[DFT-HSE06] Co5Sn7 (I4mm), Ru substituting for Co (9-fold site), 1 in 15: DOS within ~0.4 eV of E_F = 0.355 states/eV per atom
[DFT (LDA)] Zr7C2N5 (P-1): DOS within ~0.4 eV of E_F = 0.296 states/eV per atom
[DFT-HSE06] TiNbZn4 (F-43m), Cu substituting for Zn, 1 in 16 (remark: doubtful: the cells may be in different spin or electronic states, so their differences needn't come from the stated change): DOS within ~0.4 eV of E_F = 0.381 states/eV per atom
[DFT-PBEsol] Co5Ni2Ga (Amm2), Si substituting for Ga, 1 in 4: DOS within ~0.4 eV of E_F = 1.036 states/eV per atom, spin polarization near the Fermi level = -51.97 %, M_tot per cell = 32.92 Bohr magnetons, maximum site-projected spin moment = 1.696 Bohr magnetons
[DFT-r2SCAN] CaCu3Se3 (R-3), magnesium-for-calcium substitution, 1 in every 4 substituted: DOS within ~0.4 eV of E_F = 0.611 states/eV per atom
[WC] Nb2CrFe3 (P63/mmc) (remark: doubtful): DOS within ~0.4 eV of E_F = 1.347 states/eV per atom, spin polarization near the Fermi level = -9.08 %, maximum site-projected spin moment = 1.534 Bohr magnetons
[DFT-r2SCAN] Ce2U2B3C5 (Pmm2): DOS within ~0.4 eV of E_F = 0.780 states/eV per atom
[DFT-HSE06] Ba2Mg3Ag (R-3m), cesium-for-barium substitution, 1 in every 8 substituted: DOS within ~0.4 eV of E_F = 0.722 states/eV per atom
[DFT (LDA)] BaPtCu (P-6m2), lanthanum-for-barium substitution, 1 in every 8 substituted: DOS within ~0.4 eV of E_F = 0.435 states/eV per atom
[DFT-PBEsol] BaZn2Bi2 (P-3m1): DOS within ~0.4 eV of E_F = 0.115 states/eV per atom
[DFT-PBEsol] AuInSn (F-43m), mercury-for-indium substitution, 1 in every 8 substituted (remark: doubtful): DOS within ~0.4 eV of E_F = 0.334 states/eV per atom
[optPBE-vdW] Hf2WGa2 (P4/mbm), neutral tungsten on the hafnium site, 30 atoms/cell: DOS within ~0.4 eV of E_F = 0.504 states/eV per atom
[DFT-HSE06] PdNiGa (P4/nmm), germanium-for-gallium substitution, 1 in every 8 substituted: DOS within ~0.4 eV of E_F = 0.344 states/eV per atom
[DFT-PBEsol] BaPdCuSi (R3m): DOS within ~0.4 eV of E_F = 0.480 states/eV per atom
[SG4] Pt8Cu (I4/mmm), neutral interstitial hydrogen atom, 27 atoms/cell: DOS within ~0.4 eV of E_F = 1.240 states/eV per atom
[HISS] A15 Nb3Rh, tin-for-rhodium substitution, 1 in every 8 substituted: DOS within ~0.4 eV of E_F = 0.560 states/eV per atom